First-principles data

LC-ωPBE-D3(BJ)/SMD//B3LYP-D4 gives H₃PO₄-mediated Si–Ge bond hydrolysis in SiH₂(OH)–GeH₃ (SiGe cluster model) in water (explicit solvation by 3 extra waters, 1 molar etchant, direct channel, not via an adduct) (remark: this method missed its lab check) a ΔG(separated reactants → reactant complex) at 25 °C of 18.7 kJ mol⁻¹, a Gibbs energy of the first transition state relative to the separated reactants (Si-O forms, Si-Ge breaks and 2 H transfers, 25 °C) of 114.4 kJ/mol, a ΔG of the intermediate vs. separated reactants (bond broken, new group bound to the center, 25 °C) of 94.3 kJ mol⁻¹ and a Gibbs free energy of the product complex relative to the separated reactants at 25 °C of -60.1 kJ mol⁻¹.
LC-ωPBE-D3(BJ)/SMD//B3LYP-D4 predicts that the Si-O bond hydrolysis of Si(OH)₃-OH with H₃PO₄ assistance in aqueous medium (3 additional explicit H₂O, etchant at 1 mol L⁻¹, associative reaction path) (remark: this method missed its lab check) has a ΔG(separated reactants → reactant complex) at 25 °C of 14.6 kJ mol⁻¹.
ωB97M-V/SMD//B3LYP-D4 gives the aqueous cleavage of the Si-O bond of Si(C(CH3)3)(CH3)2-OSiH3 (a cluster model of a silylated oxide or low-k film) by H3PO4 (explicit solvation by 3 extra waters, 1 molar etchant, direct channel, not via an adduct) (remark: this method missed its lab check) a ΔG(separated reactants → reactant complex) at 25 °C of 26.0 kJ mol⁻¹, a ΔG‡ relative to separated reactants (Si-O forming, Si-O breaking, 3 H transfers, 25 °C) of 127.9 kJ mol⁻¹ and a Gibbs free energy of the product complex relative to the separated reactants at 25 °C of 14.4 kJ mol⁻¹.
LC-ωPBE-D3(BJ)/SMD//B3LYP-D4 gives Si-O bond breaking by F⁻(aq) in SiO₂ modeled as a Si(OH)₂F-OSiH₃ cluster (4 additional explicit H₂O, etchant at 1 mol L⁻¹, associative reaction path) (remark: this method missed its lab check) a ΔG(separated reactants → reactant complex) at 25 °C of 0.8 kJ mol⁻¹, a first transition-state free energy referenced to the reactants at infinite separation (silicon–fluorine bond formation, 25 °C) of 23.4 kJ mol⁻¹, a Gibbs free energy of the intermediate (adduct) relative to the separated reactants at 25 °C of 5.4 kJ mol⁻¹, a ΔG_TS2 relative to the free reactants (Si-O breaking, T = 25 °C) of 68.9 kJ mol⁻¹ and a Gibbs free energy of the product complex relative to the separated reactants at 25 °C of 29.1 kJ mol⁻¹.